Calculated properties

## Co4LiGaGe2 [P4/nmm], 2 + 2 superlattice
r2SCAN meta-GGA results
computed Eg: 0.00 eV

## GaLa₃Mg₂ [Cmmm]
DFT (PBEsol) results
computed Eg: 0.00 eV

## CMoV [P3̄m1], (2+2) SL
DFT (PBEsol) results
computed Eg: 0.00 eV
experimental value: CMoV (hexagonal): band gap 0 eV (a metal, no gap)

## Ni₆SbSn [P6̄m2], (1+1) SL
HSE06 hybrid DFT results
computed Eg: 0.00 eV

## IrTeF [P3m1]
DD-r²SCANH results
computed Eg: 1.53 eV

## HfHgNi₄ [F4̄3m]
SCAN results
computed Eg: 0.00 eV

## TaTiSi2 [Pmc21], 2 + 2 superlattice
HSE06 hybrid DFT results
computed Eg: 0.00 eV

## FeMgPt₂ [Pmmm]
DFT (PBEsol) results
computed Eg: 0.00 eV

## Cu₂KNaSe₂ [P3̄m1]
LC-ωPBE results
computed Eg: 6.10 eV

## BaCs₂Sb₂Sr [Pccm], (1+1) SL
DFT-LDA results
computed Eg: 0.81 eV

## GdLuO₃ [P3m1], (1+1) SL
HSE06 hybrid DFT results
computed Eg: 5.69 eV

## dimanganese nitride [Pnnm]
optB86b-vdW results
computed Eg: 0.00 eV